Simulation summary

rhombohedral LaZr3F15 (lanthanum zirconium fluoride) (R3m) by r2SCAN meta-GGA => strongest Raman line 649 cm-1, strongest Raman line percent of area 29, strongest Raman line efficiency 17 ×10⁻⁹ per cm per sr, total Raman efficiency 59 ×10⁻⁹ per cm per sr, mean electronic permittivity 2.44
tetragonal CuBe2GaTe4 (copper beryllium gallium telluride) (I-42m) by r2SCAN+rVV10 and r2SCAN => strongest Raman line 146 cm-1, strongest Raman line percent of area 32, strongest Raman line efficiency 3600 ×10⁻⁹ per cm per sr, total Raman efficiency 11000 ×10⁻⁹ per cm per sr, mean electronic permittivity 8.66
tetragonal spinel LiZnNbO4 by r2SCAN meta-GGA => strongest Raman line 810 cm-1, strongest Raman line percent of area 30, strongest Raman line efficiency 340 ×10⁻⁹ per cm per sr, total Raman efficiency 1200 ×10⁻⁹ per cm per sr, mean electronic permittivity 4.22
trigonal SrTiTeO6 (P312) by r2SCAN meta-GGA => strongest Raman line 696 cm-1, strongest Raman line percent of area 46, strongest Raman line efficiency 350 ×10⁻⁹ per cm per sr, total Raman efficiency 760 ×10⁻⁹ per cm per sr, mean electronic permittivity 3.74